{"compound": "gas-phase ligand exchange via proton transfer MoCl4 + HN(CH3)2 → Mo(N(CH3)2)Cl3 + HCl", "method": "ωB97M-V//ωB97X-D3(BJ)", "remark": "this method missed its lab check on activation energies", "activation enthalpy at 298 K (from separated reactants, triplet path) [kJ/mol]": 27.0}
{"compound": "gas-phase reaction GaH2(hmds) → GaH + SiMe3(NHSiMe3)", "system": "hmds: bis(trimethylsilyl)amido", "method": "ωB97M-V//PBE0-D3(BJ)", "remark": "not checked against measurements", "activation enthalpy at 298 K (one step) [kJ/mol]": 244.0, "Gibbs energy of activation at 298 K and 1 bar (one step) [kJ/mol]": 243, "Gibbs energy of activation at 500 K and 1 bar (one step) [kJ/mol]": 243, "Gibbs energy of activation at 700 K and 1 bar (one step) [kJ/mol]": 245}
{"compound": "vapor-phase conversion of MoOF4 and CO to MoF4 and CO2 via oxygen transfer", "method": "ωB97M-V//ωB97X-D3(BJ)", "remark": "this method missed its lab check on activation energies", "activation enthalpy at 298 K (from separated reactants, triplet path) [kJ/mol]": 301.7}
{"compound": "the gas-phase reaction C6H5NH2 + Si(OCH3)(OSiH3)3 → CH3OH + Si(OSiH3)3(NHC6H5)", "system": "second reactant: a molecular model of a methoxy group; surface modeled: silica", "method": "r²SCAN-D4//ωB97X-D3(BJ)", "remark": "not checked against measurements", "activation enthalpy at 298 K (from separated reactants, singlet path) [kJ/mol]": 125.8}
{"compound": "homogeneous gas-phase protolytic reaction between Rh(CH2CHCH2)3 and CH3OH producing Rh(CH2CHCH2)2(CH3O) and CH3CHCH2", "method": "PBE0-D3(BJ)//ωB97X-D3(BJ)", "remark": "the same calculation in ωB97M-V missed its lab check on activation energies; the saddle lies below the separated products", "activation enthalpy at 298 K (from separated reactants, singlet path) [kJ/mol]": 43.6}
{"compound": "gas-phase reaction Si3H8 + NH3 → SiH(SiH3)2(NH2) + H2", "method": "CCSD(T)//PBE0-D3(BJ)", "remark": "not checked against measurements; the barrier from the reactants' complex may be much higher", "activation enthalpy at 298 K (one step, from separated reactants) [kJ/mol]": 162.5}
{"compound": "gas-phase reaction Al(N(CH3)2)(C2H5)2 → AlH(C2H5)2 + CH3NCH2", "method": "optB88-vdW//PBE0-D3(BJ)", "remark": "the same calculation in ωB97M-V missed its lab check on main-group barriers; the saddle lies below the separated products", "activation enthalpy at 298 K (one step) [kJ/mol]": 135.8}
{"compound": "gas-phase abstraction Ru(cymene)(chd) + H → Ru(cyclo[C(C(CH3)2)CHCHC(CH3)CHCH])(chd) + H2", "system": "chd: 1,3-cyclohexadiene, cymene: p-cymene", "method": "ωB97M-V//ωB97X-D3(BJ)", "remark": "this method missed its lab check on activation energies", "activation enthalpy at 298 K (from separated reactants, doublet path) [kJ/mol]": 16.8}